First-principles data

HSE predicts that Ba<sub>2</sub>TcH<sub>7</sub> (space group Cm) (+2.25% [001]/[010] shear strain) has a theoretical VBM–CBM gap of 2.67 eV.